Simulation summary

ωB97M(2)//PBE0-D3(BJ) run on gas-phase reaction Ti(C5Me5)(NMe2)3 → Ti(C5Me5)H(NMe2)2 + MeN=CH2 (remark: not checked against measurements) finished: activation enthalpy at 298 K (one step) = 204.4 kJ/mol
r²SCAN ΔSCF on r²SCAN+rVV10 geometries run on O/TiN(111) (1 ML in bulk-continuation N sites, 1/3 of the O present as OH), C atom (in C6H19N2Si, which has no bond to the surface; bonded to 3 H and Si; C-Si 1.84 Å) of reacted SiMe2(NMe2)2 (turned into C6H19N2Si (with H from the slab, with no bond to the surface)), coverage 1.08 per nm² (remark: its lab check passed, but had no case like this; an idealized termination; other products may be lower; the hole is probably overscreened in this small cell; a charge-transfer final state, so the main line may lie higher) finished: core-level C 1s binding energy (from the Fermi level, calibrated to one measured line) = 285.91 eV
r2SCAN run on zinc blende AlN doped with 8.33% Lu on the cation sites, stress-free, one quasi-random Al44Lu4N48 cell (remark: not checked against measurements) finished: lattice constant a = 4.432 Å
r²SCAN+rVV10 run on free-standing (100) slab of tetragonal (P42/nmc) HfO2 with 8 cation layers, indexed on a 3.6 × 3.6 × 5.2 Å cell, with 3 NH3 taken up on each face per 37 Å² cell (remark: not checked against measurements; rough, as the bare film leaves this phase) finished: energy change from the bare film (per NH3 taken up, negative if favorable) = -0.986 eV
r²SCAN+rVV10 run on cluster of 3 Al atoms on the clean (100) surface of distorted cubic TaN, lowest form found, unreacted with the surface (remark: this method missed its lab check; the program warned about an electronic state; the slab's magnetism may be an artefact; a soft, vacancy-free slab, unlike the real crystal) finished: energy to detach one atom as an isolated adatom = 0.21 eV
ωB97M-V//ωB97X-D3(BJ) run on gas-phase dissociation HfCl3(NHMe)⁺ → HfCl2(NHMe) + Cl⁺ (remark: not checked against measurements) finished: dissociation energy at 0 K = 9.26 eV
PBEsol run on rutile TiO2 with 1 Hf for Ti in 8 formula units, (101) film clamped to the lattice of MoO2, space group P1, the ideal rutile cell's axes (remark: not checked against measurements; for one orientation of the dopants; undoped rutile TiO2 comes out much too soft; includes local shifts around the defects) finished: mean polar displacement of Ti along a = 0.027 Å, mean polar displacement of Ti along b = 0.031 Å, mean polar displacement of Ti along c = 0.006 Å
harmonic transition-state theory on RPBE//rev-vdW-DF2 run on *CH3N(CH2)CH2CN(CH3)CH3 → *CH3N(CH)CH2CN(CH3)CH3 + *H over Ni(111) finished: log10 of the forward rate constant in s⁻¹ (200 °C) = 6.6, log10 of the forward rate constant in s⁻¹ (300 °C) = 7.7, log10 of the forward rate constant in s⁻¹ (400 °C) = 8.5, log10 of the backward rate constant in s⁻¹ (300 °C, per site at unit coverages) = 8.0
DD-PBE0 on HSE06 geometries run on HfZrO4 (HZO) [No. 7], Cu substitutional on Hf, polar orthorhombic phase, Hf and Zr in alternate (001) planes, charge -2, spin 1/2, about C1 symmetry, nucleus: Hf with 7 O at 2.04 to 2.30 Å, 3.65 Å from the atom with the most spin finished: net spin on the atom (in its Voronoi cell) = 0.002 electrons
harmonic transition-state theory on rev-vdW-DF2 run on the reaction AlH(CH3)2* → AlH(CH3)* + CH3* on Al/Ir-terminated IrAl(110) (remark: this method missed its lab check on barriers; a bond is so stretched that an adsorbate may be little more than its pieces; it probably has a faster way to split) finished: log10 of the forward rate constant in s⁻¹ (200 °C) = 8.0, log10 of the forward rate constant in s⁻¹ (300 °C) = 8.6, log10 of the forward rate constant in s⁻¹ (400 °C) = 9.1, log10 of the backward rate constant in s⁻¹ (300 °C, per site at unit coverages) = 5.5
ωB97M-V//ωB97X-D3(BJ) run on gaseous CuCp(py), name: (cyclopentadienyl)(pyridine)copper (remark: not checked against measurements; the double hybrid and the other functionals disagree) finished: vertical ionization energy = 6.60 eV, adiabatic ionization energy = 6.51 eV
PBEsol run on SrTiO3 (perovskite, 4 f.u. cell, 1 Ba in place of Sr), (001) film at -1% biaxial strain, space group P4mm (remark: not checked against measurements; for one orientation of the dopants; its symmetry isn't settled) finished: lowest zone-center optical phonon (20-atom cell, no LO-TO splitting) = 29 cm-1, highest zone-center optical phonon (20-atom cell, no LO-TO splitting) = 826 cm-1
optB88-vdW//rev-vdW-DF2 run on reaction TaCp(CO)2* → Ta(CO)2* + (Cp)* on Si-terminated TaSi2(10-12) (remark: this method puts whole depositions too far uphill; the surface itself rearranges) finished: reaction energy (each species adsorbed separately) = 1.24 eV
r²SCAN+rVV10 with HSE06 band edges + a hydrogenic model with r²SCAN's band mass run on α-tin monoxide, F substitutional on O (remark: an unsure finite-size correction; this method missed its lab check) finished: transition level above valence band (+1/0) = 0.26 eV, transition level below conduction band (+1/0) = 0.01 eV
PBE0-D3(BJ)//ωB97X-D3(BJ) run on gas-phase dissociation Te(iPr)Cl → TeCl + iPr (remark: not checked against measurements) finished: bond dissociation energy at 0 K = 2.05 eV
B2GP-PLYP-D3(BJ)//ωB97X-D3(BJ) run on gaseous Os(OH)2, name: dihydroxoosmium (remark: not checked against measurements; a ground state's spin is unsure) finished: adiabatic ionization energy = 7.96 eV